Calculated properties

r2SCAN+rVV10 gives SiTe2 [P21/c] a calculated minimum vertical band gap in the presence of SOC of 1.38 eV. r2SCAN gives ordered Hf₀.₂₅Zr₀.₇₅O₂ [P1̄] a calculated minimum vertical band gap in the presence of SOC of 4.28 eV. r2SCAN predicts that HgBeS2 [Pna21] has a calculated minimum vertical band gap in the presence of SOC of 1.97 eV. r2SCAN gives ScBiS₃ [R3c] a calculated minimum vertical band gap in the presence of SOC of 1.27 eV. r2SCAN predicts that RhAuS₂ [R3̄m] has a calculated minimum vertical band gap in the presence of SOC of 1.37 eV. r2SCAN predicts that Au₂CaF₈ [I422] has a calculated minimum vertical band gap in the presence of SOC of 2.48 eV. r2SCAN predicts that Na6WP4 [P63mc] has a calculated minimum vertical band gap in the presence of SOC of 1.51 eV. r2SCAN gives NbSbO₄ [Pnna] a calculated minimum vertical band gap in the presence of SOC of 3.02 eV. Experimentally, NbSbO4 (Pna21) has a band gap of 3.1 eV (powder).